First-principles data

When hexagonal barium calcium indium oxide (BaCa2In6O12) (P-6) is calculated with r2SCAN, the rms displacement along one axis at 298 K (Ba) is 0.092 Å, the rms displacement along one axis at 298 K (Ca) is 0.079 Å, the rms displacement along one axis at 298 K (In) is 0.064 Å and the rms displacement along one axis at 298 K (O) is 0.080 Å.
When monoclinic platinum tin sulfide (Pt2SnS6) (C2/m) is calculated with r²SCAN+rVV10, the rms displacement along one axis at 298 K (Pt) is 0.070 Å, the rms displacement along one axis at 298 K (Sn) is 0.090 Å and the rms displacement along one axis at 298 K (S) is 0.085 Å.
We ran r2SCAN on La2MgRuO6 (R-3) and found that its rms displacement along one axis at 298 K (La) is 0.079 Å, its rms displacement along one axis at 298 K (Mg) is 0.068 Å, its rms displacement along one axis at 298 K (Ru) is 0.056 Å and its rms displacement along one axis at 298 K (O) is 0.093 Å.
When orthorhombic La2O8S2Ta3 (Pnnm) is calculated with r2SCAN, the rms displacement along one axis at 298 K (La) is 0.072 Å, the rms displacement along one axis at 298 K (Ta) is 0.060 Å, the rms displacement along one axis at 298 K (O) is 0.081 Å and the rms displacement along one axis at 298 K (S) is 0.080 Å.
We ran r2SCAN on cubic magnesium palladium silicide (Mg5Pd10Si16) (F-43m) and found that its rms displacement along one axis at 298 K (Mg) is 0.107 Å, its rms displacement along one axis at 298 K (Pd) is 0.074 Å and its rms displacement along one axis at 298 K (Si) is 0.077 Å.
We ran r2SCAN on monoclinic Al2O8Si2Sr (C2/c) and found that its rms displacement along one axis at 298 K (Sr) is 0.112 Å, its rms displacement along one axis at 298 K (Al) is 0.080 Å, its rms displacement along one axis at 298 K (Si) is 0.079 Å and its rms displacement along one axis at 298 K (O) is 0.107 Å.
When monoclinic AsGeNSr2 (P21/m) is calculated with r2SCAN, the rms displacement along one axis at 298 K (Sr) is 0.106 Å, the rms displacement along one axis at 298 K (Ge) is 0.096 Å, the rms displacement along one axis at 298 K (As) is 0.104 Å and the rms displacement along one axis at 298 K (N) is 0.106 Å.
When rhombohedral barium mercury oxide (BaHgO2) (R-3m) is calculated with r2SCAN, the rms displacement along one axis at 298 K (Ba) is 0.118 Å, the rms displacement along one axis at 298 K (Hg) is 0.129 Å and the rms displacement along one axis at 298 K (O) is 0.136 Å.
When tetragonal intermetallic MnCo2Ga3 (P4/mmm) is calculated with r2SCAN, the rms displacement along one axis at 298 K (Mn) is 0.080 Å, the rms displacement along one axis at 298 K (Co) is 0.075 Å and the rms displacement along one axis at 298 K (Ga) is 0.072 Å.
We ran r2SCAN on triclinic CGeLa2O7 (P-1) and found that its rms displacement along one axis at 298 K (La) is 0.078 Å, its rms displacement along one axis at 298 K (Ge) is 0.068 Å, its rms displacement along one axis at 298 K (C) is 0.082 Å and its rms displacement along one axis at 298 K (O) is 0.099 Å.
When Rb2CaP2O6 (R-3m) is calculated with r2SCAN, the rms displacement along one axis at 298 K (Rb) is 0.125 Å, the rms displacement along one axis at 298 K (Ca) is 0.080 Å, the rms displacement along one axis at 298 K (P) is 0.077 Å and the rms displacement along one axis at 298 K (O) is 0.113 Å.
When triclinic BaFeO8S2 (P-1) is calculated with r²SCAN+U, the rms displacement along one axis at 298 K (Ba) is 0.100 Å, the rms displacement along one axis at 298 K (Fe) is 0.092 Å, the rms displacement along one axis at 298 K (S) is 0.088 Å and the rms displacement along one axis at 298 K (O) is 0.118 Å.
We ran r2SCAN on tetragonal copper arsenide (Cu2As) (P4/nmm) and found that its rms displacement along one axis at 298 K (Cu) is 0.117 Å and its rms displacement along one axis at 298 K (As) is 0.095 Å.
When tetragonal perovskite O3SnTi (P4mm) is calculated with r2SCAN, the rms displacement along one axis at 298 K (Ti) is 0.072 Å, the rms displacement along one axis at 298 K (Sn) is 0.104 Å and the rms displacement along one axis at 298 K (O) is 0.103 Å.
We ran r2SCAN on orthorhombic zinc beryllium selenide (ZnBeSe2) (Pna21) and found that its rms displacement along one axis at 298 K (Zn) is 0.101 Å, its rms displacement along one axis at 298 K (Be) is 0.097 Å and its rms displacement along one axis at 298 K (Se) is 0.083 Å.
When orthorhombic Ge3O4 (Pbam) is calculated with r2SCAN, the rms displacement along one axis at 298 K (Ge) is 0.081 Å and the rms displacement along one axis at 298 K (O) is 0.086 Å.